- CaPd₄In₂, thin (100)-oriented layer, around 12 Å in thickness, indices relative to the ordered structure's axes, outermost Ca exchanged for Ba: r2SCAN computed energy gap 0.00 eV
- Hf3Ti2S4Se6, Nb substituting for Ti (next to 1 S and 5 Se) in a sheet, 1 in 4: r2SCAN a 3.639 Å, unit-cell edge length b 15.86 Å, thickness d from the bottommost to the topmost atom 3.219 Å, average distance from the impurity site to the 6 nearest atoms 2.590 Å, per-atom area change ΔA/A_0 -0.358 %